Computed values

Mn₂CrTeS₂ [Ibam], transition: Néel by r2SCAN fit to orders => Curie-Weiss temperature by the fit to orders -1163 K